DFT (PBE) predicts that AlSc5N6 (C2/m) (remark: without LO-TO splitting) has a maximum zone-center phonon frequency (no LO-TO splitting) of 656 cm⁻¹.
PET-MAD-S 1.6 (machine-learned potential) gives the (11-20) face of Zn3Mg2S5 (R3m) (7.7 Å thick film) a surface energy σ of 0.55 J/m2.
HSEsol gives a nanosheet of Th2SeS5 (Pm) (1-layer slab) a theoretical E_g of 2.70 eV.
PET-MAD-S 1.6 (machine-learned potential) gives PbSb2Te4 (R-3m) (remark: doubtful: it includes the strain energy of another functional's geometry) a formation enthalpy of -0.24 eV per atom.
DFT (PBE) predicts that the (11-20) face of Sn2K2AsSb (P3m1) (6.5 Å thick film) has a surface energy σ of 0.30 J/m2.
HSE03 gives a film with its surfaces parallel to the (11-20) planes of AlInP2 (t_film ≈ 8 Å, surface ∥ parent {110}_cubic) a theoretical E_g of 2.00 eV.
DFT (PBE) gives CaF2-type cobalt disilicide a D(E) averaged from about 0.4 eV below to about 0.4 eV above E_F of 0.360 states/eV per atom.
DFT (PBEsol) predicts that Cs substituting for Ba in BaSn2 (P-3m1) (16.7% Cs) has a lattice parameter a of 4.676 Å, a cell length c of 5.585 Å, an average distance from the impurity site to the 6 nearest atoms of 3.569 Å and a per-atom volume change ΔV/V_0 of 2.840 %.